gaseous Hf(OMe)4(NMe3)⁺, doublet, in loosely held pieces, cation of: tetramethoxo(trimethylamine)hafnium by ωB97X-D3(BJ) -> Hirshfeld charge of the hafnium atom 0.87 e, integrated spin density on the Hf atom (Hirshfeld partitioning) 0.01